Crystal	Symmetry	System	Theory	one-dimensional root-mean-square displacement of sulfur at 298 K from r2SCAN [angstrom]
ordered CaTe0.75S0.25	P4/mmm, #123	element: S	r2SCAN+rVV10, harmonic	0.119
La4As3S	Cmmm	element: S	r2SCAN, harmonic	0.091